At the r²SCAN level, monoclinic ordered RhGe0.5Si0.5 (P21/m) shows a plasma frequency of 3.08 eV, a rms Fermi velocity of 3.59 ×10⁵ m/s, a resistivity times mean free path of 20.2 ×10⁻¹⁶ Ω m², a lowest plasma frequency of 1.60 eV, a highest plasma frequency of 4.39 eV and a resistivity times mean free path along best axis of 10.7 ×10⁻¹⁶ Ω m².
According to r²SCAN, tetragonal Ce2PoO2 (I4/mmm) has a cohesive energy of 6.27 eV/atom, a density of 7.76 g/cm³ and a formation energy with spin-orbit coupling of -3.067 eV/atom.
According to r2SCAN+U shifted to the HSE06 gap, monoclinic SrFePuO5 (C2/c) has a calculated onset above band gap of 0.16 eV, an onset of direct absorption at 10 per μm of 3.55 eV, a direct absorption at 589 nm of 0.00 per μm and an efficiency of an ideal solar cell 0.5 μm thick by direct absorption of 5.5 %.
According to r2SCAN+rVV10, RaSe3 (P-421m) has an electron mass (in the ab plane) of 0.47 m_e and an electron mass (along c) of 0.72 m_e.
As measured, RbAuCl4 (C2/c) has a density of 4.02 g/cm³ (pycnometry). According to r2SCAN+rVV10, RbAuCl4 (C2/c) has a shear modulus of 5.8 GPa, a Young's modulus of 15.5 GPa, a Poisson ratio of 0.33, a density of 4.18 g/cm³, a hydrostatic bulk modulus of 15.5 GPa and a universal anisotropy index of 1.2.
At the r²SCAN level, Sr2CuAu4Ge3 (P-4m2) shows a mean Bader basin volume (Sr) of 18.7 Å³, a mean Bader basin volume (Cu) of 15.2 Å³, a mean Bader basin volume (Au) of 25.2 Å³ and a mean Bader basin volume (Ge) of 18.9 Å³.
At the r²SCAN level, cubic ErGa3 (Pm-3m) shows a colour CIELAB (L*) of 87, a colour CIELAB (a*) of -2, a colour CIELAB (b*) of -1 and a colour CIELAB (C*) of 2.
According to r²SCAN, monoclinic Ag8Al2Sn (C2/m) has a shear modulus of 25.2 GPa, a Young's modulus of 69.7 GPa, a Poisson ratio of 0.38, a density of 8.99 g/cm³, a hydrostatic bulk modulus of 99.3 GPa and a universal anisotropy index of 3.4.